At the r²SCAN+U level, BaCo2O4 (Cmce) shows an average volume per atom of 15.7 A^3/atom. According to r²SCAN+rVV10, BiPbCsBr$_6$ (P-1) has an average volume per atom of 35.7 A^3/atom. According to r²SCAN, Y8Co2Zn7 (P2/m) has an average volume per atom of 21.7 A^3/atom. According to r²SCAN+rVV10, YNa$_3$Br$_6$ (R-3) has an average volume per atom of 30.3 A^3/atom.